| crystal | space group | system | theory | remark | result |
|---|---|---|---|---|---|
| orthorhombic Sm4O4Se3 | Amm2, #38 | - | r²SCAN | - | vibrational free energy (50 K) 43 meV/atom; vibrational free energy (100 K) 40 meV/atom; vibrational free energy (200 K) 23 meV/atom; vibrational free energy (298 K) -2 meV/atom; vibrational free energy (600 K) -121 meV/atom; vibrational free energy (1000 K) -337 meV/atom |
| cubic CoFe2Ge | F-43m, #216 | Co 2p XPS peak, reference: CoTe2, in space group 164 | r²SCAN | - | binding energy from the Fermi level 778.17 eV; binding energy shift 0.11 eV; initial state part of the shift 0.41 eV; screening part of the shift -0.30 eV |
| monoclinic CuBi5S8 | C2, #5 | - | r²SCAN | - | vibrational free energy (50 K) 26 meV/atom; vibrational free energy (100 K) 20 meV/atom; vibrational free energy (200 K) -5 meV/atom; vibrational free energy (298 K) -40 meV/atom; vibrational free energy (600 K) -193 meV/atom; vibrational free energy (1000 K) -455 meV/atom |
| orthorhombic CuHo2KSe4 | Cmcm, #63 | - | r2SCAN+rVV10 | - | vibrational free energy (50 K) 23 meV/atom; vibrational free energy (100 K) 17 meV/atom; vibrational free energy (200 K) -7 meV/atom; vibrational free energy (298 K) -43 meV/atom; vibrational free energy (600 K) -196 meV/atom; vibrational free energy (1000 K) -460 meV/atom |
| CdPo | F-43m | - | r2SCAN+SOC | The undoped crystal's own electrons and holes change the coefficient by 10 μV/K or more up to 10¹⁹ per cm³ at 300 K, up to 10¹⁹ at 600 K and up to 10²⁰ at 900 K, and the second set's often at heavier doping and lower temperature too. Those values, of which some even have their sign reversed, hang on the gap, and on giving electrons and holes the same relaxation time. r2SCAN can close a real gap. HSE06 gives these bands no gap | undoped carriers of each sign (300 K) 2.2e+18 per cm³; undoped carriers of each sign (600 K) 7e+18 per cm³; undoped carriers of each sign (900 K) 1.4e+19 per cm³ |
| tetragonal LiKSe | P4/nmm, #129 | - | r²SCAN | - | highest polar longitudinal frequency 388 cm-1 |
| hexagonal GaSr3Na3P4 | P63mc, #186 | - | r2SCAN+rVV10 and r2SCAN | - | electron Frohlich coupling 0.873; electron polaron binding 28 meV; electron polaron mass 0.33 m_e; hole Frohlich coupling 1.29; hole polaron binding 42 meV; hole polaron mass 0.68 m_e |
| Rb2CeO3 | C2/m | - | r²SCAN | without LO-TO splitting | highest zone-center phonon frequency 515 cm-1 |
| Mg(AsF6)2 | P-1 | - | r2SCAN+rVV10 | - | highest phonon frequency 794 cm-1; highest longitudinal phonon frequency at gamma 794 cm-1; mean phonon frequency 359 cm-1; Debye temperature of the mean phonon frequency 689 K; widest phonon gap 58 cm-1; zero point energy 66.8 meV/atom |
| SbAsS3 | Pnma | holes | HSE06+SOC | - | Seebeck coefficient at 900 K (doping 1e+18 per cm³) 749 μV/K; Seebeck coefficient at 900 K (doping 1e+19 per cm³) 551 μV/K; Seebeck coefficient at 900 K (doping 1e+20 per cm³) 354 μV/K; Seebeck coefficient at 900 K (doping 1e+21 per cm³) 162 μV/K |
| Sr3Ga2P4 | C2/c | electrons | r2SCAN+SOC | - | Seebeck coefficient at 900 K (doping 1e+18 per cm³) -728 μV/K; Seebeck coefficient at 900 K (doping 1e+19 per cm³) -531 μV/K; Seebeck coefficient at 900 K (doping 1e+20 per cm³) -336 μV/K; Seebeck coefficient at 900 K (doping 1e+21 per cm³) -157 μV/K |
| hexagonal MoCrSe4 | P-6m2, #187 | calculated at 600 K | r2SCAN+rVV10 | - | median speed (heat carriers along the best direction) 2.3 km/s; median lifetime (heat carriers along the best direction) 12 ps |
| monoclinic nickel gallium sulfide | C2, #5 | calculated at 600 K | r²SCAN | - | lattice thermal conductivity within one 100 nm grain (a) 1.4 W/(m K); lattice thermal conductivity within one 100 nm grain (b) 1.5 W/(m K); lattice thermal conductivity within one 100 nm grain (c) 1.9 W/(m K) |
| trigonal AgAsTeO6 | P-31c, #163 | - | r²SCAN | - | mean longitudinal polar phonon 52 meV |
| trigonal Ga2Mg2Se2S3 | P-3m1, #164 | positive charge carriers (holes) | r2SCAN+SOC | - | Seebeck coefficient at 300 K (doping 1e+18 per cm³) 618 μV/K; Seebeck coefficient at 300 K (doping 1e+19 per cm³) 422 μV/K; Seebeck coefficient at 300 K (doping 1e+20 per cm³) 242 μV/K; Seebeck coefficient at 300 K (doping 1e+21 per cm³) 68 μV/K |
| CsBO2 | R-3c | holes | r2SCAN+SOC | The holes are so heavy that they may hop rather than move in bands, which the calculation assumes | Seebeck coefficient at 900 K (doping 1e+18 per cm³) 791 μV/K; Seebeck coefficient at 900 K (doping 1e+19 per cm³) 593 μV/K; Seebeck coefficient at 900 K (doping 1e+20 per cm³) 394 μV/K; Seebeck coefficient at 900 K (doping 1e+21 per cm³) 188 μV/K |
| rhombohedral molybdenum(III) oxide | R-3c, #167 | Mo 3d5/2 XPS peak | HSE06 | - | binding energy from the valence band top 227.41 eV |
| AgCu2F6 | C2/m | - | r²SCAN | - | mean phonon frequency (Ag) 114 cm-1; mean phonon frequency (Cu) 225 cm-1; mean phonon frequency (F) 263 cm-1 |
| Ba(C2H2O4)(C2O4)·2H2O | C2/c | electrons | r2SCAN+SOC | The electrons are so heavy that they may hop rather than move in bands, which the calculation assumes | Seebeck coefficient at 600 K (doping 1e+18 per cm³) -790 μV/K; Seebeck coefficient at 600 K (doping 1e+19 per cm³) -591 μV/K; Seebeck coefficient at 600 K (doping 1e+20 per cm³) -392 μV/K; Seebeck coefficient at 600 K (doping 1e+21 per cm³) -186 μV/K |
| kyawthuite (bismuth antimonate) | - | - | r²SCAN | - | vibrational free energy (50 K) 63 meV/atom; vibrational free energy (100 K) 61 meV/atom; vibrational free energy (200 K) 50 meV/atom; vibrational free energy (298 K) 32 meV/atom; vibrational free energy (600 K) -61 meV/atom; vibrational free energy (1000 K) -240 meV/atom |
| monoclinic Mn2Ge3O8 | C2/m, #12 | - | r2SCAN+U | - | rms displacement at 298 K (Mn, a) 0.073 Å; rms displacement at 298 K (Mn, b) 0.073 Å; rms displacement at 298 K (Mn, c) 0.078 Å; rms displacement at 298 K (Ge, a) 0.067 Å; rms displacement at 298 K (Ge, b) 0.057 Å; rms displacement at 298 K (Ge, c) 0.057 Å |
| PtP2O7 | P21/c | electrons | r2SCAN+SOC | - | highest power factor over relaxation time (with a coefficient of at least 100 microvolt per K, 300 K) 8.7 ×10¹⁰ W/(m K² s) |
| rhombohedral YTlTe2 | R-3m, #166 | - | r2SCAN+rVV10 | - | vibrational free energy (50 K) 15 meV/atom; vibrational free energy (100 K) 5 meV/atom; vibrational free energy (200 K) -28 meV/atom; vibrational free energy (298 K) -74 meV/atom; vibrational free energy (600 K) -258 meV/atom; vibrational free energy (1000 K) -563 meV/atom |
| inverse spinel MgGa2O4 | Imma | holes | r2SCAN+SOC | - | Seebeck coefficient at 300 K (doping 1e+18 per cm³) 673 μV/K; Seebeck coefficient at 300 K (doping 1e+19 per cm³) 475 μV/K; Seebeck coefficient at 300 K (doping 1e+20 per cm³) 281 μV/K; Seebeck coefficient at 300 K (doping 1e+21 per cm³) 120 μV/K |